{"formula": "V_N near the Si₃N₄/GaN(11̄00) interface", "case": "4.4 Å into the GaN from interface 2, at a site bonded to 4 Ga, Fermi level at the VBM of GaN, against N2 molecules", "xc": "HSE06", "remark": "one site in one model; not checked against measurements", "formation energy, charge state +1 [eV]": 1.11, "formation energy, charge state 0 [eV]": 4.11, "formation energy, charge state -1 [eV]": 7.20}
{"formula": "atomic Al adsorbed on Al/Ir-terminated IrAl(110) precovered with 9.8 Al per nm²", "case": "supercell area of 1.02 nm²", "xc": "r2SCAN+rVV10//rev-vdW-DF2", "remark": "the same calculation in rev-vdW-DF2 missed its lab check on clean surfaces; the search may have missed a lower arrangement of the layer", "formation energy with respect to Al(s) [eV]": -0.17, "change in adsorption energy relative to the clean surface (positive = weaker binding) [eV]": 0.74}
{"formula": "HCO adsorbed on O-precovered Ru(0001) with 11.8 O atoms per nm²", "case": "supercell area of 1.02 nm²", "xc": "r2SCAN+rVV10//rev-vdW-DF2", "remark": "the same calculation in rev-vdW-DF2 missed its lab check on clean surfaces", "formation energy w.r.t. CH₄(g) + H₂O(g) + H₂(g) [eV]": 1.99}
{"formula": "NHN on Rh(100)", "xc": "RPBE//rev-vdW-DF2", "remark": "the same calculation in rev-vdW-DF2 missed its lab check", "formation energy referenced to gas-phase NH₃ and H₂ [eV]": 1.62}
{"formula": "CH₂CHC on Al-terminated ZrAl₃(110) with the ZrAl₃-type (D0₂₃) structure", "xc": "r2SCAN+rVV10//rev-vdW-DF2", "remark": "the same calculation in rev-vdW-DF2 missed its lab check", "formation energy referenced to gas-phase CH₄ and H₂ [eV]": 3.66}
{"formula": "CH₂CH₂OH(ads) on CH₂CHCH₂-precovered Ir(111) with a CH₂CHCH₂ areal density of 2.9 × 10^14 cm⁻²", "case": "supercell area of 1.03 nm²", "xc": "rev-vdW-DF2", "remark": "this method missed its lab check on clean surfaces", "formation energy w.r.t. CH₄(g) + H₂O(g) + H₂(g) [eV]": 1.51, "change in adsorption energy relative to the clean surface (positive = weaker binding) [eV]": 0.36}
{"formula": "SiHBr2 adsorbed on W(110)", "xc": "r2SCAN+rVV10//rev-vdW-DF2", "remark": "the same calculation in rev-vdW-DF2 missed its lab check; some starts fell apart, so it may be short-lived", "formation energy w.r.t. HBr(g) + SiH₄(g) + H₂(g) [eV]": -4.32}
{"formula": "F on O's site in amorphous Ga-Zn oxide (Ga:Zn = 5:1)", "case": "at an O site originally bonded to Ga at 1.85 Å, Ga at 1.86 Å, Ga at 1.96 Å, Fermi level at the conduction band minimum, against ½F2 and ½O2", "xc": "r²SCAN", "remark": "a learned potential made the glass; not checked against measurements; one site in one model; may include the glass's own relaxation; includes a lasting rearrangement of the glass", "formation energy of the defect in the +1 charge state [eV]": -0.48}
{"formula": "vacant Ge site near the boundary between HfO₂ and a Ge(001) substrate", "case": "3.2 Å inside the Ge at interface 1, the upper (001) face against HfO₂, a site bonded to 4 Ge, Fermi level at Ge VBM, with Ge as reservoir", "xc": "HSE06", "remark": "one site in one model; includes a wider rearrangement of the stack; not converged with the cell's size; not checked against measurements", "formation energy, charge state -1 [eV]": 1.76, "formation energy, charge state -2 [eV]": 2.52}
{"formula": "ring adsorbate cyclo[C(CH₃)(SiI)CHCHCHCH] on ScSi(010) (Sc/Si-terminated, c < a < b)", "xc": "optB88-vdW//rev-vdW-DF2", "remark": "the same calculation in rev-vdW-DF2 missed its lab check; some starts fell apart, so it may be short-lived", "formation energy w.r.t. CH₄(g) + SiH₄(g) + HI(g) + H₂(g) [eV]": 4.96}
{"formula": "H interstitial in amorphous In-Ga-Mg-O (In:Ga:Mg = 1:1:1)", "case": "site-averaged, E_F at the CBM, relative to ½H₂", "xc": "HISS", "remark": "a learned potential made the glass; not checked against measurements; some of its traps are shallow in r2SCAN, and may ionise in a larger cell", "formation energy of the defect in the -1 charge state [eV]": 0.10}
{"formula": "near-interfacial O_i defect in an a-HfO₂/a-In₂O₃ stack", "case": "interface 2, 0.3 Å into a-HfO₂, charge +2: bonded to 1 Hf + 2 O, charge -2: bonded to 3 Hf, E_F at VBM of a-In₂O₃, against gas-phase O₂ molecules", "xc": "HISS", "remark": "one site in one model; not converged with the cell's size; its depth differs with its charge; not checked against measurements", "formation energy, charge state -1 [eV]": 3.13}
{"formula": "H interstitial adjacent to the In-terminated InAs(001)/HfO₂ interface", "case": "6.2 Å into the InAs from interface 1, the upper cation-terminated (001) face of InAs against HfO2, bonded to 1 As at charge +1, bonded to 1 In at charge -1, Fermi level at the VBM of InAs, against H2 molecules", "xc": "r²SCAN", "remark": "one site in one model; its depth differs with its charge; not checked against measurements", "formation energy, charge state -1 [eV]": 1.94}
{"formula": "SiCl adsorbed on Ni-terminated δ-Ni2Si(100) (axes b < a < c) precovered with 9.6 SiCl per nm²", "case": "1.05 nm² cell", "xc": "RPBE//rev-vdW-DF2", "remark": "the same calculation in rev-vdW-DF2 missed its lab check on clean surfaces; the surface itself rearranges; the layer rearranges into a higher form than its reference, and a lower one may exist; an adsorbed state may be short-lived", "formation energy w.r.t. SiH₄(g) + HCl(g) + H₂(g) [eV]": 2.38, "change in adsorption energy relative to the clean surface (positive = weaker binding) [eV]": 3.81}
{"formula": "Al(Me-amd)(C₂H₅)/NiAl(100) (Al-terminated)", "case": "Me-amd: N,N'-dimethylacetamidinate", "xc": "r2SCAN+rVV10//rev-vdW-DF2", "remark": "the same calculation in rev-vdW-DF2 missed its lab check", "reaction energy to form it from solid aluminum and gaseous CH₄, NH₃ and H₂ [eV]": 2.45}
{"formula": "SiH₂CH₃ on Co/Si-terminated CoSi(100) with 0.6 iPr-dad nm⁻² preadsorbed", "case": "1.56 nm² cell, iPr-dad: 1,4-diisopropyl-1,4-diazabutadiene", "xc": "optB88-vdW//rev-vdW-DF2", "remark": "the same calculation in rev-vdW-DF2 missed its lab check on clean surfaces", "formation energy w.r.t. CH₄(g) + SiH₄(g) + H₂(g) [eV]": -1.03}